Simulation summary

monoclinic CdCu2S3SeSi (No. 8) by TASK -> calculated TASK lowest direct band gap minus fundamental band gap 0.00 eV